crystal & space group & system & method & cell volume per atom [Å³/atom] \\
\hline
cubic Al$_4$MgCa & F$\bar{4}$3m, No. 216 & - & DFT (LDA) & 19.2 \\
trigonal Al$_3$InP$_3$N & P3m1, No. 156 & - & DFT-r2SCAN & 19.0 \\
trigonal HfSSe & P3m1, No. 156 & at 2 GPa & HSE06+D3(BJ) & 21.3 \\
orthorhombic InZnZr$_2$ & Pmmm, No. 47 & - & GAM & 20.8 \\
rhombohedral SnCuS$_3$ & R$\bar{3}$, No. 148 & - & r2SCAN+D3(BJ) & 20.7 \\
hexagonal Zr$_4$AsO$_2$S & P$\bar{6}$m2, No. 187 & - & DFT-r2SCAN & 15.5 \\
monoclinic InAlK$_2$O$_4$ & P2/m, No. 10 & - & r2SCAN+D3(BJ) & 12.7 \\
tetragonal WTa$_2$C$_2$Si & I4mm, No. 107 & - & DFT-r2SCAN & 13.4 \\